Calculated properties

| crystal | space group | system | functional | remark | result |
|---|---|---|---|---|---|
| vanadium aluminum carbide (V2AlC) | P6_3/mmc | nitrogen trapped by the aluminum vacancy, N next to 2 Al and 2 V, including the vacancy's formation, N taken from N2 gas, removed Al referred to the pure element | RPBE on rescaled r²SCAN geometries | not checked against measurements | solution energy E_sol excluding zero-point energy 2.22 eV; ZPE-corrected solution energy (ZPE from r2SCAN) 2.23 eV |
| thermally activated (plasma-free) ALD of Mo5Si3 on Mo5Si3(110) with Si termination, half-cycles in the order MoCl4, SiH2Cl2 | - | doses: 10 Pa for 2 s then 100 Pa for 10 s, with 5 s purges | a mean-field microkinetic model on r²SCAN+rVV10//rev-vdW-DF2 (worse than guessing on published processes) | this model missed its lab check; some by-products' volatility is assumed; no growth of Mo5Si3; that may be false, as this functional puts deposition too far uphill | net number of Mo atoms deposited per unit area per cycle at 100 °C 0.00 atoms/nm²; net number of Si atoms deposited per unit area per cycle at 100 °C 0.00 atoms/nm²; net number of Mo atoms deposited per unit area per cycle at 200 °C 0.00 atoms/nm²; net number of Si atoms deposited per unit area per cycle at 200 °C 0.017 atoms/nm²; net number of Mo atoms deposited per unit area per cycle at 300 °C 0.043 atoms/nm²; net number of Si atoms deposited per unit area per cycle at 300 °C 0.086 atoms/nm² |
| bixbyite Y2O3 | - | Ca incorporated on the Y sublattice complexed with F incorporated on the O sublattice, charge -1, spin 1/2, on the Y site with 6 O at a mean 2.28 Å, about C1 symmetry, nucleus: O with 4 Y at 2.21 to 2.28 Å, 2.25 Å from the atom with the most spin | HSE | the sign means little, as η is near 1 | quadrupolar coupling constant χ of oxygen-17 0.84 MHz; asymmetry of the EFG tensor 1 |
| nitrided GeO2 on Ge(001) | - | N atom (bonded to 3 Ge at 1.82 to 1.92 Å; 3.7 Å from the defect's centre; 0.9 Å into the amorphous GeO2 from the interface) at a Ge dangling bond (backed by three Ge) (charge -1; 0.5 Å into the Ge from the interface) in a stack | r²SCAN ΔSCF on HSE06 geometries | atoms' shifts narrowly missed their lab check; one small model of the interface | Ge-VBM-referenced N 1s binding energy Eb with single-line calibration to experiment 397.35 eV |